DFT results

Ti2NbAlC (space group P4/mmm) was studied in r2SCAN, where its states at the Fermi level equals 0.27 per eV per atom.

Na2ZrMo3O12 (space group C2/c, #15) was studied in r2SCAN, where its field gradient Vzz (Na) equals 0.56 ×10²¹ V/m², its field gradient's asymmetry (Na) equals 0.35, its quadrupole coupling size (Na) equals 1.40 MHz, its highest NQR line (Na) equals 0.717 MHz, its field gradient Vzz (Zr) equals 3.52 ×10²¹ V/m² and its field gradient's asymmetry (Zr) equals 0.17.

Within r2SCAN+rVV10, CaCu2F12 (space group P-4m2, #115) is found to have a nearest neighbours (Cu–F) of 1.74 Å and a nearest neighbours (Ca–F) of 2.45 Å.

K4SrCl6 (space group R-3c, #167) was studied in r2SCAN, where its r2SCAN gap without the coupling equals 5.81 eV.

Within r2SCAN, Hf3TaZn2 (space group P4/mmm, #123) is found to have a mean interband ε2 from 800 to 2500 nm of 27.

Within r2SCAN+U, Mn2SnF6 (space group P-31m) is found to have an elastic constant (C11) of 109 GPa, an elastic constant (C12) of 67.7 GPa, an elastic constant (C13) of 56.9 GPa, an elastic constant (C33) of 61.4 GPa, an elastic constant (C44) of 28.2 GPa and an elastic constant (C15) of -7.8 GPa.

Within r2SCAN, Cu3Au3Ga (space group P6_3/m, #176) is found to have a shear modulus of 24.1 GPa, a Young's modulus of 68.5 GPa, a Poisson ratio of 0.42, a density of 13.7 g/cm³, a hydrostatic bulk modulus of 145 GPa and a universal anisotropy index of 0.59.

Nb3Cu4Si4 (space group Immm, #71) was studied in r2SCAN, where its states at the Fermi level per eV per atom of its element (Nb 4d) equals 0.88, its states at the Fermi level per eV per atom of its element (Cu 3d) equals 0.081 and its states at the Fermi level per eV per atom of its element (Si 3p) equals 0.093.

CsBaPuCl6 (space group P-31c, #163) was studied in r2SCAN+U, where its other spins edge below the valence band top equals 1.97 eV and its other spins edge above the conduction band bottom equals 1.67 eV.

KMnAs (space group P4/nmm) was studied in r2SCAN+rVV10 shifted to the HSE06 gap, where its calculated onset above band gap equals 0.06 eV, its onset of direct absorption at 10 per μm equals 2.49 eV, its direct absorption at 589 nm equals 3.7 per μm and its efficiency of an ideal solar cell 0.5 μm thick by direct absorption equals 23.5 %.

Sc2Zr3Fe2 (space group C2/m, #12) was studied in r2SCAN, where its bulk modulus equals 86 GPa.

Within r2SCAN, La3YCo (space group C2/m, #12) is found to have a unscreened plasma energy of free electrons of 2.30 eV, a least unscreened plasma energy over polarisations of 2.00 eV, a lowest plasmon of 10.70 eV, a plasmonic quality −ε1/ε2 at 633 nm of 0.05, a sunlight absorbed by an opaque piece of 40 % and a daylight through a 10 nm film of 21 %.

VPd3Cu2 (space group P4/mmm, #123) was studied in r2SCAN, where its electrons per atom (filled shells, V 3d) equals 3.7, its band centre from the Fermi level (filled shells, V 3d) equals -1.75 eV, its electrons per atom (filled shells, Pd 4d) equals 9.4, its band centre from the Fermi level (filled shells, Pd 4d) equals -3.10 eV, its electrons per atom (filled shells, Cu 3d) equals 9.8 and its band centre from the Fermi level (filled shells, Cu 3d) equals -2.20 eV.

Within r2SCAN, MgBeS2 (space group Cm, #8) is found to have a mean Bader charge (Mg) of 1.67 e, a mean Bader charge (Be) of 1.68 e and a mean Bader charge (S) of -1.67 e.

Within r2SCAN, CaPtAs2 (space group P2/m) is found to have a permittivity at 633 nm (ε1) of 8.0 and a permittivity at 633 nm (ε2) of 13.

Within r2SCAN, LaRh4Bi (space group F-43m, #216) is found to have a permittivity at 633 nm (ε1) of -12 and a permittivity at 633 nm (ε2) of 27.